With HSE06 + Boltzmann transport with a constant mean free path, we obtain for V2P in Pnma, #62 (r2SCAN structure, axes b < a < c) (remark: not checked against measurements) a Δρ⊥/ρ0 (orbital, averaged over three axes, Bλ = 100 T·nm) of 2.4 %, a Δρ⊥/ρ0 (orbital, averaged over three axes, Bλ = 1000 T·nm) of 46 %, a three-axis-averaged longitudinal orbital magnetoresistance at Bλ = 100 T·nm of 1.3 % and a three-axis-averaged longitudinal orbital magnetoresistance at Bλ = 1000 T·nm of 23 %.
Calculations on the aqueous Si(OSiH3)3-OH + F⁻ reaction (Si–O cleavage, SiO2 cluster model) (3 further explicit waters, etchant at 1 mol/L, associative path) with ωB97M-V/C-PCM//B3LYP-D4 (remark: this method missed its lab check) yield a relative Gibbs energy of the pre-reactive complex (25 °C, separated reactants as zero) of 20.9 kJ mol⁻¹, a Gibbs energy of activation Δ‡G for TS1 measured from the isolated reactants (formation of the Si-F bond, 25 °C) of 40.2 kJ mol⁻¹, a relative Gibbs energy of the intermediate adduct (25 °C, separated reactants taken as zero) of 22.6 kJ mol⁻¹, a ΔG(TS2, Si–O cleavage + H transfer) vs. separated reactants at 25 °C of 93.7 kJ mol⁻¹ and a Gibbs free energy of the product complex relative to the separated reactants at 25 °C of 20.2 kJ mol⁻¹.
With transition-state theory on optB88-vdW//r2SCAN+rVV10, we obtain for the reaction Zr(NMe2)4 → C8H23N4Zr* + H* (by C-H scission, on the surface's metal atoms; Zr(NMe2)4 = tetrakis(dimethylamido)zirconium) at a full inhibitor layer of bis(dimethylamino)dimethylsilane (bound by SiMe2(NMe2)2 → SiC4H12N* + C2H6N*; 1.1 per nm²), less one molecule per cell, on bare TiN(100) surface (1.78 nm² cell, gas at 10 Pa) (remark: not checked against measurements; its electronic state is in doubt; with estimated vibrations) an Arrhenius activation energy of the reaction from the adsorbed state at 250 °C of 1.42 eV, a log10 of the forward rate constant from the adsorbed state (s⁻¹) at 250 °C of -0.6, a log10 of the reverse rate constant in s⁻¹ at 250 °C of 6.6 and a base-10 logarithm of the reactive sticking coefficient, 250 °C of 0.0.
With r²SCAN, we obtain for an O atom (bonded to 1 In, 1 Ga and 1 Zn; 2.89 Å from the defect) at an O vacancy (charge 0; the missing O was bonded to 1 In, 1 Ga and 1 Zn; nearest metals Ga at 1.4 Å, In at 1.8 Å, Zn at 2.0 Å, In at 3.6 Å and In at 3.8 Å) in amorphous phase of In-Ga-Zn-O with 2:1:1 cation stoichiometry (remark: such values missed their lab check; a learned potential made the glass) an oxygen-17 quadrupolar coupling C_Q of 5.77 MHz and an electric field gradient asymmetry parameter of 0.16.
With rev-vdW-DF2, we obtain for atomic oxygen at the coherent boundary between (111)-oriented Cu and two-layer h-BN (one solute atom per 0.66 nm², matched at 1:1 surface cells, rotated by 0°, BN strained by 0.7% and 0.7%) (remark: the same calculation in r2SCAN missed its lab check; an idealized interface, with no sites tried inside the BN) a Rice-Wang change in work of separation per solute atom, solute on the Cu fracture surface (negative if embrittling) of 0.12 eV.
Calculations on a surface Ru atom (bonded to 9 Ru, and to Hf of the adsorbate; level with the adsorbate-free surface's top heavy atom) beside intact adsorbed HfI4 on clean Ru(0001) surface (coverage 0.99 per nm²) with r2SCAN+rVV10 (remark: partly dissociated, with a bond stretched by over 18%) yield a minimum Ru–Ru bond length of 2.56 Å, a longest Ru–Ru bond length of 2.81 Å and a Ru–Hf bond length to the adsorbate of 2.43 Å.
Calculations on an O atom (bonded to 1 Ga and 3 Zn; 3.57 Å from the defect) at interstitial H (charge -1; as a hydroxyl; nearest metals In at 2.7 Å, In at 2.8 Å, In at 2.8 Å, Ga at 2.9 Å and Zn at 3.3 Å) in amorphous phase of In-Ga-Zn-O with 3:1:2 cation stoichiometry with HSE06 on r2SCAN geometries (remark: such values missed their lab check; a learned potential made the glass; it may ionize in a larger cell; metals trap two of the electrons, and in HSE06 such forms are almost never as stable as charge +1) yield an oxygen-17 quadrupolar coupling C_Q of -2.55 MHz.
Calculations on Pd on Ga's site in zinc-blende GaAs in F-43m (charge -1) with r²SCAN (remark: rough, as its electronic state depends on the k-points) yield a Pd displacement from the ideal lattice site of 0.04 Å.
With B2GP-PLYP-D3(BJ)//ωB97X-D3(BJ), we obtain for the gas-phase dissociative electron attachment e⁻ + 1,3-C4H6 → CH2CHCCH2⁻ + H (parent molecule: 1,3-butadiene) (remark: not checked against measurements) a thermochemical threshold at 0 K of 3.52 eV.
Calculations on the aqueous equilibrium [Fe(C3H4N2)(H2O)5]³⁺ ⇌ [Fe(C3H4N2)(OH)(H2O)4]²⁺ + H⁺ (ligand, in any protonation state: imidazole) with r2SCAN-D4/SMD//B3LYP-D4 with 12 explicit outer waters (remark: the same calculation in ωB97M-V/SMD missed its lab check; the method's mean absolute error on like measurements is 2.6 log units; a structure keeps a stray imaginary mode) yield a negative base-10 logarithm of the acid dissociation constant at 25 °C of -0.4.
Calculations on a single silver adatom on the bare NiSi(010) surface indexed in the Pnma setting with b as the smallest lattice parameter with r2SCAN+rVV10 (remark: the thin slab distorts; the surface is metastable, as it has a lower form) yield a nearest-neighbor Si distance at the saddle point of the minimum-barrier hop of 2.43 Å, an adatom height at the transition state of the easiest hop, relative to the clean surface's outermost atom of 1.66 Å, a Bader charge at the transition state for the most favourable hop of -0.10 e and an absolute value of the Hirshfeld-projected spin moment on the adatom, easiest-hop TS of 0.00 μ_B.
Calculations on Pb on W's site in 2H-WSe2 in P63/mmc with r2SCAN+rVV10 (remark: this charge state isn't settled) yield a lead Bader net charge at a total defect charge of 0 of 0.98 e.
With LC-ωPBE-D3(BJ)/SMD//B3LYP-D4, we obtain for the aqueous cleavage of the Si-H bond of Si-H on the dimer of a nine-atom cage cut from Si(100) and capped with H (a cluster model of silicon) by HF (3 further explicit waters, etchant at 1 mol/L, direct path with no adduct) (remark: this method missed its lab check) a relative Gibbs energy of the pre-reactive complex (25 °C, separated reactants as zero) of 26.3 kJ mol⁻¹, an activation free energy ΔG‡ for Si–H scission with Si–F bond formation and 3 H transfers at 25 °C (referenced to infinitely separated reactants) of 129.2 kJ mol⁻¹ and a Gibbs free energy of the product complex relative to the separated reactants at 25 °C of -16.7 kJ mol⁻¹.
With r2SCAN+rVV10, we obtain for amorphous HfO2 with 6.7 OH per nm², after replacing 1.7 OH per nm² by Cl (1.20 nm² cell) (remark: a rebuilt layer, which a real surface needn't reach; one patch of a glass that a learned potential made) a pre-modification mean Bader charge of surface Hf that becomes bonded to 1 added Cl of 2.72 e, a mean Bader charge of surface Hf bonded to 1 added Cl, after modification of 2.71 e, a starting mean length of the surviving Hf–O back bonds at surface Hf to which 1 added Cl will be bonded of 2.121 Å and a dbb(Hf–O), mean over intact back bonds, after modification, surface Hf bonded to 1 added Cl of 2.152 Å.
With RPBE, we obtain for fluorite-type AuGa2 an a-axis lattice constant of 6.282 Å. Measurements on it find a = 6.06 Å (C1 (fluorite or antifluorite type)).
With HSE06, we obtain for Ag_Mo defect in a free-standing 2H-MoS2 monolayer (remark: such sites, shapes and spins missed their lab check) an Ag–S bond length to the nearest neighbor (q = -1) of 2.48 Å, a q_Bader(Ag), charge state -1 of 0.47 e, a total spin magnetization for charge state -2 of 1 μ_B, an Ag–S bond length to the nearest neighbor (q = -2) of 2.56 Å and a q_Bader(Ag), charge state -2 of 0.42 e.
With r2SCAN+rVV10, we obtain for Ti-site-substituted BaTiO3 in the perovskite structure (6 Sn per 8 f.u.) (one quasi-random cell, stress-free, space group P4mm) (remark: not checked against measurements) an average bond length at the Ba sites of 2.894 Å, a minimum Ba bond distance d_min of 2.856 Å, an ECN of Ba of 12.0, a greatest distance of any Ba atom from its ideal site of 0.04 Å, an average bond length at the Sn sites of 2.058 Å and a minimum Sn bond distance d_min of 2.034 Å.
With transition-state theory with Eckart tunneling on r2SCAN-D4//ωB97X-D3(BJ), we obtain for the gas-phase reaction HF + SiH3OSiOSiH3 → SiHF(OSiH3)2 (second reactant: a molecular model of a twofold Si, which is a silylene; surface modeled: silica) (remark: not checked against measurements) a log10 k at 100 °C (high-pressure limit, k in cm³ molecule⁻¹ s⁻¹) of -17.0, a log10 k at 200 °C (high-pressure limit, k in cm³ molecule⁻¹ s⁻¹) of -16.2, a log10 k at 300 °C (high-pressure limit, k in cm³ molecule⁻¹ s⁻¹) of -15.7 and a log10 k at 400 °C (high-pressure limit, k in cm³ molecule⁻¹ s⁻¹) of -15.2.
With r2SCAN with HSE06 band edges, we obtain for C on Y's site in YAl3N4 in Cm (an ordered alloy) (remark: a further charge may be stable; this method missed its lab check) a most positive thermodynamically stable charge state of 1 e and a minimum stable charge state of -1 e.
Calculations on a free-standing (001) slab of polar orthorhombic (Pca21) ZrO2 with 6 cation layers (polar axis c, with 3 H2O taken up on each face per 27 Å² cell, faces named by its polarization as cut) with one-shot HSE06 on r2SCAN+rVV10 orbitals and geometries (remark: not checked against measurements; the film left that phase as it relaxed, and what it became depends on the search) yield a surface excess energy per unit area relative to the parent crystal and gaseous H2O at 0 K, averaged over both sides of -0.424 J/m2 and a relative energy ΔE taking the bulk m-phase (P21/c) and isolated H2O at 0 K as zero of -55.2 meV per cation.
Calculations on the a fault with a vector of about [0 -0.15 0.33], which began as the W-rich antiphase boundary on (0 0 1) with displacement vector 1/3[0 0 1] in C11b WSi2 with r2SCAN + Landauer transport (remark: this method missed its lab check on pure metals' clean boundaries; it slid to another displacement vector as it relaxed; sensitive to the cell, as the crystal has few channels) yield a resistance–area product (RA) of 7.73 fΩ m², a mean reflection coefficient for electrons of 51.2 % and a Landauer G/A of 0.06625 ×10¹⁵ S/m².
With PBEsol + transition-state theory with r2SCAN vibrations, we obtain for surface V_Al on NiAl(110) (CsCl prototype, Al/Ni termination) (ideal cut) (remark: the same calculation in r2SCAN missed its lab check on pure metals' adatoms) a log10[Dd (cm²/s)] across [001] at T = 300 °C of -16.9, a log10(δD_s / cm³ s⁻¹) at 100 °C across [001], stoichiometric crystal of -56.0, a log10(δD_s / cm³ s⁻¹) at 300 °C across [001], stoichiometric crystal of -39.6 and a log10(δD_s / cm³ s⁻¹) at 400 °C across [001], stoichiometric crystal of -35.1.
Calculations on an O atom (bonded to 3 In and 1 Zn; to 2 In, 1 Ga and 1 Zn without the defect; 2.05 Å from the defect) at an O vacancy (charge +2; the missing O was bonded to 3 In; nearest metals In at 2.1 Å, In at 2.2 Å, In at 2.2 Å, Zn at 3.0 Å and In at 3.2 Å) in amorphous InGaZnO4 with r²SCAN (remark: not checked against measurements; a learned potential made the glass; without the cell's charged background, about 0.2 eV higher per unit of positive charge; with the core hole its sign may differ) yield an O 1s BE shift (initial state only) vs. mean O BE of the defect-free film of 0.47 eV and an initial-state ΔBE(O 1s) vs. the same atom without the defect of 0.12 eV.
Calculations on the aqueous oxidation of the Ge-Si bond of Ge(SiH3)(OH)2-SiH3 (a cluster model of SiGe) by peracetic acid with HF (3 further explicit waters, etchant at 1 mol/L, its parts already together, multistep oxidation) with ωB97M-V/SMD//B3LYP-D4 (remark: this method missed its lab check) yield a ΔE_elec of the reactant complex vs. separated reactants of -42.9 kJ mol⁻¹, a ΔE‡_el (separated reactants → TS1, Si-O bond formation) of 19.1 kJ mol⁻¹, an electronic energy of the intermediate relative to the separated reactants (with the bond whole) of 3.0 kJ/mol, an electronic energy of the second transition state relative to the separated reactants (Ge-O forms, Ge-Si breaks, O-O breaks and H transfer) of 12.2 kJ/mol and a relative electronic energy of the product complex (separated reactants set to zero) of -507.9 kJ mol⁻¹.
With r²SCAN, we obtain for an O atom (bonded to 1 In and 3 Zn at 1.94 to 2.28 Å) in amorphous phase of In-Ga-Zn-O with 1:1:2 cation stoichiometry (defect-free, quenched sample 6) (remark: such values missed their lab check; a learned potential made the glass) an oxygen-17 quadrupolar coupling C_Q of -2.82 MHz and an electric field gradient asymmetry parameter of 0.35.
With r2SCAN with HSE06 band edges, we obtain for W in an interstitial position in zinc-blende BP in F-43m, #216 (in the growth that favours it most, with chemical potentials relative to the elements of -0.32 eV for W) (remark: a lower state may be missing; the defect may not keep this charge in a larger cell; an unsure finite-size correction; not checked against measurements) a defect formation energy of the +3 charge state for EF at the valence band edge of 6.93 eV.
Calculations on the N vacancy complexed with a Si atom occupying a Ga lattice site in GaN (net spin 1 μB at charge +3 and 0 μB at charge +2, in a metastable form at charge +2) with HSE06 (remark: one charge is never the lowest (negative U); the pair isn't bound at some charges) yield a transition level ε(3+/2+) measured from the VBM of 0.43 eV and a transition level ε(3+/2+) measured down from the CBM of 2.79 eV.
Calculations on the gas-phase dissociative electron attachment e⁻ + TiEtCl3 → TiEtCl2 + Cl⁻ with r2SCAN-D4//ωB97X-D3(BJ) (remark: not checked against measurements) yield a thermochemical threshold at 0 K of 0.90 eV.
With rev-vdW-DF2 on r2SCAN+rVV10 geometries, we obtain for the reaction Si-N + H2O → Si-OH + H-N of one molecule with one Si-N bond in Si52N56H16 model of Si-rich a-SiN:H with 13% hydrogen content (at one 1.78 Å bond picked for a low transition state, with the attacked Si bonded to 3 N and 1 Si, and the leaving N to 3 Si at angles of 103° and 113° to the bond) (remark: barely checked against measurements; the glass is a bond-switching model; probably about 0.2 eV too low, to judge by coupled cluster on molecules) a barrier height ΔE‡ relative to the infinitely separated molecule and glass of -0.12 eV and an E_act with respect to the molecule's most favorable state next to the bond of 0.43 eV.
With HSE06 on r2SCAN+rVV10 geometries, we obtain for antipolar orthorhombic (Pbca) Hf0.5Zr0.5O2 doped with 3.12 cat.% Ca, charge-compensated by oxygen vacancies on 1.56% of the O sites (clamped to the polar phase's (001) plane at +3% biaxial strain, in its own lowest orientation, one quasi-random Zr16Hf15CaO63 cell) (remark: not checked against measurements) an E_HOMO − E_HOMO(polar Pca2_1 film), anion-aligned of -0.11 eV and a conduction-band-minimum shift from the polar Pca21 film's value, anion-aligned of 0.35 eV.
With transition-state theory on ωB97M-V//r2SCAN+rVV10, we obtain for the reaction Mo(CO)6 → Mo(CO)5* + CO at a full inhibitor layer of pivalic acid (bound by tBuCOOH + OH* → C5H9O2* + H2O; 3.6 per nm²) on amorphous Al2O3 with 7.2 OH/nm² (1.11 nm² cell, gas at 10 Pa) (remark: not checked against measurements; from a constrained structure, not a true saddle; one patch of a glass that a learned potential made; the final products' energy is unknown; the slab has a lower form; with estimated vibrations) a base-10 logarithm of the per-site net rate in s⁻¹ at 150 °C, assuming no competing reactions of -65.6, a base-10 logarithm of the per-site net rate in s⁻¹ at 250 °C, assuming no competing reactions of -53.1 and a base-10 logarithm of the per-site net rate in s⁻¹ at 350 °C, assuming no competing reactions of -44.6.
With HSE06-D3(BJ)//r2SCAN+rVV10, we obtain for the ligand transfer Cl* + HCOOH → HCOO* + HCl, which hands HCOO to a top Co atom (originally bonded to 5 Cl) on CoCl2 (10-14) surface (1.49 nm² cell) (remark: r2SCAN+rVV10 missed its lab check on barriers) an activation energy Ea, referenced to the adsorbed state of 1.07 eV, a transition state energy with respect to the separated reactants of 0.25 eV, an activation energy of the reverse reaction, measured from the adsorbed products of 0.06 eV and an overall activation energy with desorption included, taken as the largest climb from any state to a later one of 1.29 eV.